First-principles data

second transition state in the aqueous oxidation of the Si-Si bond of SiF-Si at a corner of a ten-atom cage cut from silicon and capped with H, as on a (111) face (a cluster model of silicon) by H2O2 with NH3, 3 further explicit waters, etchant at 1 mol/L, its parts already together, multistep oxidation; at this point: Si-O forms, Si-Si breaks, O-O breaks and H transfer / ωB97M-V/SMD//B3LYP-D4 / Wiberg index of the scissile Si–Si bond to the leaving group: 0.66 / charge of the central Si in Knizia's intrinsic atomic orbital scheme: 0.81 e / net atomic charge of the leaving Si from IAO population analysis: 0.16 e
Ru(Me-amd)2(CO)2 adsorbed on Al-terminated RuAl(100) precovered with 14.9 Al per nm², 1.61 nm² cell, Me-amd: N,N'-dimethylacetamidinate / rev-vdW-DF2 (remark: this method missed its lab check on clean surfaces; the surface itself rearranges; the layer is metastable; it binds differently on the clean surface) / adsorption energy penalty vs. the clean surface (positive = weaker binding): -0.04 eV
amorphous In-Ga mixed oxide with a molar In-to-Ga ratio of 3:1, O atom (bonded to 3 In; 3.23 Å from the defect) at interstitial H (charge -1; as H on metal; nearest metals In at 1.8 Å, In at 1.9 Å, In at 3.0 Å, In at 3.1 Å and In at 3.1 Å) / r2SCAN meta-GGA (remark: such values missed their lab check; a learned potential made the glass; usually not the lowest form at this charge) / NQCC C_Q for ¹⁷O: 5.18 MHz / quadrupole asymmetry parameter η: 0.01
hexagonal lanthanum oxide, substitutional copper impurity at the lanthanum site, N↑ − N↓ equivalent to 0 μB at q = 0 and 1 μB at q = -1 / HSE06 hybrid DFT (remark: it has rearranged away from the named sites) / (0/-1) level relative to the valence band maximum: 1.51 eV / (0/-1) level's depth below the conduction band minimum: 3.72 eV
Ag in Fm-3m, interstitial S at the 1/2⟨110⟩ edge dislocation, Burgers vector 1/2⟨110⟩, line along ⟨112⟩, glide plane (111), one defect per 9.9 Å of line / RPBE on PBEsol geometries (remark: the same calculation in r2SCAN missed its lab check) / defect–dislocation binding energy, positive for attraction: 0.91 eV
(001)-(2×1) surface of Ge, clean away from the reaction site, reaction SiCl3* → SiCl2* + Cl* (decomposition of an adsorbed fragment; the group's Cl moves to a surface Ge atom that is bonded to its site, and its Si atom bonds to a surface Ge atom that is bonded to its site) at neighbouring atoms of two dimers in one row (Ge-SiCl3 and Ge-Cl), cell cross-section 2.56 nm² parallel to the surface / r2SCAN+rVV10 / ΔZPE‡: -0.02 eV
amorphous SiO2 with 4.1 F/nm², ligand transfer F* + GeCl4 → Cl* + GeFCl3, which hands Cl to a top Si atom (originally bonded to 3 O and 1 F), simulation cell with a 1.45 nm² cross-section parallel to the surface / transition-state theory on r2SCAN+rVV10 (remark: this method missed its lab check on barriers; one patch of a glass that a learned potential made; the surface is metastable, as it has a lower form) / log10(rate/s⁻¹) per free site, from the gas at 1 Torr and 150 °C: -17.7 / log10(rate/s⁻¹) per free site, from the gas at 1 Torr and 250 °C: -14.2 / log10(rate/s⁻¹) per free site, from the gas at 1 Torr and 350 °C: -11.7 / log10 of the first-order rate constant in s⁻¹ for reaction of the adsorbed reactant at 150 °C: -12.3 / log10 of the first-order rate constant in s⁻¹ for reaction of the adsorbed reactant at 250 °C: -7.7 / log10 of the first-order rate constant in s⁻¹ for reaction of the adsorbed reactant at 350 °C: -4.5
zircon-type hafnium silicate, hydrogen in an interstitial position next to a substitutional aluminum impurity at the silicon site, charge state -1, total spin 1/2, approximate point group C1 / r2SCAN on HSE06 geometries (remark: this charge is never the stable one) / integrated spin density summed over all Al sites: 0.00 electrons / integrated spin density summed over all H sites: 0.59 electrons / integrated spin density summed over all Hf sites: 0.02 electrons / integrated spin density summed over all O sites: 0.39 electrons / integrated spin density summed over all Si sites: 0.00 electrons